BaNbO2S (P4/mmm) by PBE => bulk modulus K 122 GPa
LaTaN2O (Fmmm), +1% uniaxial strain along [010] by PBEsol => conduction-band effective mass 0.34 m_e